crystal & space group & theory & result \\
\hline
Ba$_{3}$InSb$_{3}$ & #64 & r2SCAN+rVV10 & Ba 5p orbital occupancy per atom 6.0; Ba 5p-band center vs. VBM (occupied states) -13.56 eV; In 5s orbital occupancy per atom 1.2; In 5s-band center vs. VBM (occupied states) -6.06 eV; In 5p orbital occupancy per atom 2.1; Sb 5s orbital occupancy per atom 1.7 \\
Rh$_{2}$SiSb & #31 & r2SCAN meta-GGA & Rh 4d orbital occupancy per atom 8.4; E$_{F}$-referenced center of mass of the occupied Rh 4d partial DOS -3.08 eV; Si 3p orbital occupancy per atom 2.6; E$_{F}$-referenced center of mass of the occupied Si 3p partial DOS -3.93 eV; Sb 5s orbital occupancy per atom 1.5; E$_{F}$-referenced center of mass of the occupied Sb 5s partial DOS -10.37 eV \\
La$_{3}$NiPt$_{2}$Zn$_{3}$ & #189 & r2SCAN meta-GGA & Pt 5d orbital occupancy per atom 8.9; E$_{F}$-referenced center of mass of the occupied Pt 5d partial DOS -3.53 eV; Zn 3d orbital occupancy per atom 10; E$_{F}$-referenced center of mass of the occupied Zn 3d partial DOS -7.23 eV \\
TiSb(PO$_{4}$)$_{3}$ & #161 & r2SCAN meta-GGA & P 3p orbital occupancy per atom 1.0; P 3p-band center vs. VBM (occupied states) -5.35 eV; O 2p orbital occupancy per atom 5.0; O 2p-band center vs. VBM (occupied states) -3.03 eV \\